Calculations on an In atom (bonded to 5 O at 2.06 to 2.25 Å) in low-density non-crystalline InGaZnO$_{4}$ (mass density 5.53 g/cm³) (quenched structure 1, no defects) with DFT (r2SCAN) (remark: such values missed their lab check, which had only other elements; a learned potential made the glass) yield a C_Q (e²qQ/h) of ¹¹⁵In of 275 MHz and an asymmetry parameter η of the electric field gradient tensor of 0.12.

Calculations on an In atom (bonded to 6 O at 2.11 to 2.34 Å) in amorphous InZnO_x (In/Zn = 1/1) (quenched structure 4, no defects) with r²SCAN with semicore states (remark: such values missed their lab check, which had only other elements; a learned potential made the glass) yield a C_Q (e²qQ/h) of ¹¹⁵In of -118 MHz.

With HSE06 on r²SCAN geometries, we obtain for an In atom (bonded to 6 O; 2.79 Å from the defect) at interstitial H (charge +1; as a hydroxyl; nearest metals In at 2.4 Å, In at 2.4 Å, In at 2.8 Å, In at 2.9 Å and In at 3.3 Å) in amorphous In2O3 (remark: such values missed their lab check, which had only other elements; a learned potential made the glass) a C_Q (e²qQ/h) of ¹¹⁵In of -142 MHz.

Calculations on an In atom (bonded to 6 O at 2.06 to 2.61 Å) in amorphous In-Ga-Zn oxide (In:Ga:Zn = 1:2:1) (defect-free, quenched sample 4) with HSE06 on r²SCAN geometries (remark: such values missed their lab check, which had only other elements; a learned potential made the glass) yield a C_Q (e²qQ/h) of ¹¹⁵In of -219 MHz.

With DFT (r2SCAN), we obtain for an In atom (bonded to 6 O at 2.15 to 2.30 Å) in amorphous In-Ga-Zn oxide (In:Ga:Zn = 3:1:2) (defect-free, quenched sample 3) (remark: such values missed their lab check, which had only other elements; a learned potential made the glass) a C_Q (e²qQ/h) of ¹¹⁵In of 149 MHz and an asymmetry parameter η of the electric field gradient tensor of 0.43.

Calculations on an In atom (bonded to 5 O; to 6 O without the defect; 2.86 Å from the defect) at interstitial H (charge -1; as a hydroxyl; nearest metals In at 2.5 Å, In at 2.6 Å, Zn at 2.6 Å, Zn at 2.7 Å and In at 2.9 Å) in a-InGaZnO (In:Ga:Zn = 5:1:6) with DFT (r2SCAN) (remark: such values missed their lab check, which had only other elements; a learned potential made the glass; it may ionize in a larger cell; metals trap two of the electrons, and in HSE06 such forms are almost never as stable as charge +1; includes a lasting rearrangement of the glass) yield a C_Q (e²qQ/h) of ¹¹⁵In of 235 MHz and an asymmetry parameter η of the electric field gradient tensor of 0.73.

Calculations on an In atom (bonded to 5 O; 2.70 Å from the defect) at interstitial H (charge -1; as a hydroxyl; nearest metals In at 2.6 Å, Zn at 2.7 Å, In at 2.7 Å, In at 2.7 Å and In at 2.8 Å) in a-InGaZnO (In:Ga:Zn = 2:1:2) with DFT (r2SCAN) (remark: such values missed their lab check, which had only other elements; a learned potential made the glass; it may ionize in a larger cell; metals trap two of the electrons, and in HSE06 such forms are almost never as stable as charge +1; includes a lasting rearrangement of the glass) yield a C_Q (e²qQ/h) of ¹¹⁵In of 298 MHz and an asymmetry parameter η of the electric field gradient tensor of 0.14.

With DFT (r2SCAN), we obtain for an In atom (bonded to 6 O; 3.85 Å from the defect) at an O vacancy holding one H (charge +1; as H on metal; the missing O was bonded to 2 In and 2 Ga; nearest metals Ga at 2.0 Å, In at 2.1 Å, Ga at 2.3 Å, In at 2.7 Å and Ga at 3.3 Å) in amorphous InGaO_x (In/Ga = 3/1) (remark: such values missed their lab check, which had only other elements; a learned potential made the glass) a C_Q (e²qQ/h) of ¹¹⁵In of -126 MHz and an asymmetry parameter η of the electric field gradient tensor of 0.41.

With DFT (r2SCAN), we obtain for an In atom (bonded to 6 O at 2.12 to 2.33 Å) in a-InGaZnO (In:Ga:Zn = 3:1:1) (quenched structure 1, no defects) (remark: such values missed their lab check, which had only other elements; a learned potential made the glass) a C_Q (e²qQ/h) of ¹¹⁵In of 119 MHz and an asymmetry parameter η of the electric field gradient tensor of 0.75.

With LAK on r²SCAN geometries, we obtain for an In atom (bonded to 6 O at 2.10 to 2.49 Å) in a-InGaZnO (In:Ga:Zn = 2:1:1) (quenched structure 2, no defects) (remark: such values missed their lab check, which had only other elements; a learned potential made the glass) a C_Q (e²qQ/h) of ¹¹⁵In of 231 MHz.

With HSE06 on r²SCAN geometries, we obtain for an In atom (bonded to 5 O; 2.74 Å from the defect) at interstitial H (charge -1; as a hydroxyl; nearest metals Ga at 2.3 Å, In at 2.4 Å, In at 2.6 Å, Zn at 2.7 Å and In at 2.7 Å) in a-InGaZnO (In:Ga:Zn = 4:1:1) (remark: such values missed their lab check, which had only other elements; a learned potential made the glass; metals trap two of the electrons, and in HSE06 such forms are almost never as stable as charge +1) a C_Q (e²qQ/h) of ¹¹⁵In of -212 MHz.

Calculations on an In atom (bonded to 5 O; 2.64 Å from the defect) at an O vacancy (charge +2; the missing O was bonded to 4 In; nearest metals In at 2.2 Å, In at 2.5 Å, In at 2.6 Å, In at 2.6 Å and In at 3.7 Å) in a-InGaZnO (In:Ga:Zn = 10:1:1) with HSE06 on r²SCAN geometries (remark: such values missed their lab check, which had only other elements; a learned potential made the glass; the sign means little, as η is near 1) yield a C_Q (e²qQ/h) of ¹¹⁵In of -254 MHz.

With LAK on r²SCAN geometries, we obtain for an In atom (bonded to 5 O; to 6 O without the defect; 3.27 Å from the defect) at interstitial H (charge +1; as a hydroxyl; nearest metals In at 2.5 Å, In at 2.7 Å, In at 2.7 Å, In at 2.7 Å and Zn at 2.7 Å) in a-InGaZnO (In:Ga:Zn = 2:2:1) (remark: such values missed their lab check, which had only other elements; a learned potential made the glass; includes a lasting rearrangement of the glass) a C_Q (e²qQ/h) of ¹¹⁵In of -319 MHz.

With DFT (r2SCAN), we obtain for an In atom (bonded to 6 O at 2.00 to 2.41 Å) in a-InGaZnO (In:Ga:Zn = 3:2:1) (quenched structure 1, no defects) (remark: such values missed their lab check, which had only other elements; a learned potential made the glass; the sign means little, as η is near 1) a C_Q (e²qQ/h) of ¹¹⁵In of 161 MHz and an asymmetry parameter η of the electric field gradient tensor of 0.95.

With LAK on r²SCAN geometries, we obtain for an In atom (bonded to 6 O; 3.68 Å from the defect) at interstitial H (charge -1; as H on metal; nearest metals Ga at 1.7 Å, Ga at 2.2 Å, In at 2.3 Å, In at 2.9 Å and Ga at 3.1 Å) in amorphous In-Ga oxide (In:Ga = 1:1) (remark: such values missed their lab check, which had only other elements; a learned potential made the glass; usually not the lowest form at this charge; includes a lasting rearrangement of the glass) a C_Q (e²qQ/h) of ¹¹⁵In of -223 MHz.

With DFT (r2SCAN), we obtain for an In atom (bonded to 5 O at 2.07 to 2.26 Å) in amorphous In-Zn oxide (In:Zn = 5:1) (defect-free, quenched sample 1) (remark: such values missed their lab check, which had only other elements; a learned potential made the glass) a C_Q (e²qQ/h) of ¹¹⁵In of -155 MHz and an asymmetry parameter η of the electric field gradient tensor of 0.76.